crystal & system & theory & minimum Cu–Cu bond length [Å] & longest Cu-Cu bond distance [Å] & bond length between surface Cu and adsorbate O [Å] \\
\hline
bare Cu(100) & surface Cu atom (bonded to 8 Cu, and to O of the adsorbate; 0.1 Å above the adsorbate-free surface's top heavy atom; one of 2 alike) beside intact adsorbed acetylacetone (enol), coverage 0.99 per nm² & r²SCAN+rVV10 & 2.48 & 2.67 & 2.10 \\